Calculated properties

crystal & symmetry & system & theory & remark & result & measured \\
\hline
NaGaS2 & I-42d & Cd substituting for Na, 1 in 8 & LDA & - & calculated largest energy gap near the Fermi level 1.629 eV; calculated ε(lowest unoccupied) − ε(highest occupied) 0.000 eV & - \\
rutile HfO2 & P42/mnm & (100) surface, 7.2 Å film & LDA & - & electron affinity (EA) 4.06 eV & HfO2 (phase not stated): electron affinity 2.5 eV \\
1T-PtSSe & - & - & rev-vdW-DF2 & doubtful & average DOS within approximately ±0.2 eV of the Fermi level 0.158 states/eV per atom & - \\
Bi$_4$Sb$_2$Te$_6$S$_3$ & - & 2D sheet & PET-OMAD-S (machine-learned potential) & - & mixing energy relative to isostructural Bi$_4$Sb$_2$Te$_9$ and Bi$_4$Sb$_2$S$_9$ sheets 27.30 meV/atom & - \\
Ga2AsSb & P3m1 & neutral Ga vacancy (next to 1 As and 3 Sb), 36-atom cell, from the pure elements & GGA-PBE & - & E$_{form}$ 1.72 eV & - \\
Sb4SSeTe4 & Pm & - & PBE+D3(BJ) & - & calculated band gap E$_g$ 0.36 eV & - \\
HfPtGe2 & Pmn21 & (100) surface, 3.8 Å film & GGA-PBEsol & - & electron affinity (EA) 4.12 eV & - \\
silver diphosphide (AgP$_2$) & P2$_1$/c & (001)-oriented surface, film 10.9 angstroms in thickness & PET-OMat-S (machine-learned potential) & - & surface energy per unit area 0.85 J m-2 & - \\